With HSE06 on r2SCAN geometries, we obtain for a Zn atom (bonded to 4 O at 1.91 to 2.11 Å) (the lower in coupling of 2 such) in amorphous Ga-Zn oxide (Ga:Zn = 1:1) (defect-free, quenched sample 7) (remark: such values missed their lab check; a learned potential made the glass) a quadrupole coupling C_Q of ⁶⁷Zn of 21.7 MHz.